DFT results

Within transition-state theory on optB88-vdW//r²SCAN+rVV10 (no better than guessing on published processes), the initial uptake of Mo(CO)6 after the inhibitor hexafluoroacetylacetone (enol) (100 Pa; a full layer wherever it stays) on bare Mo(110) versus amorphous Si<sub>3</sub>N<sub>4</sub> with 4.3 NH<sub>2</sub> and 4.3 NH per nm² (precursor at 10 Pa) (remark: r2SCAN+rVV10 missed its lab check on sticking probabilities; first steps on ideal surfaces, not a film's selectivity; one patch of a glass that a learned potential made; the slab has a lower form; this approach missed its lab check on selectivity; uptake on Mo(110) is rough) is found to have a log10 of the uptake selectivity for Mo(110) over Si<sub>3</sub>N<sub>4</sub> (ratio of rates) at 150 °C of -22.1, a log10 of the uptake selectivity for Mo(110) over Si<sub>3</sub>N<sub>4</sub> (ratio of rates) at 250 °C of -18.2 and a log10 of the uptake selectivity for Mo(110) over Si<sub>3</sub>N<sub>4</sub> (ratio of rates) at 350 °C of -15.6.